{"formula": "amorphous SiO₂ surface with 4.1 OH nm⁻²", "case": "etch step (*O)3SiF + HF(g) → (*O)2SiF2 + *OH (HF breaking the Si-O back bond), starting geometry around one Si atom: Si-F bond of 1.59 Å, Si-O bonds of 1.60, 1.63 and 1.63 Å, in a cell of 1.45 nm²", "xc": "r2SCAN+rVV10", "remark": "one patch of a glass that a learned potential made; one site of one small amorphous model; the reference surface relaxed to a lower form; the surface is metastable, as it has a lower form", "Bader charge of the reacting Si atom at the transition state [e]": 3.36, "Bader charge of the reacting O atom at the transition state [e]": -1.59, "Bader charge of the reacting F atom at the transition state [e]": -0.80, "Bader charge of the reacting H atom at the transition state [e]": 0.69}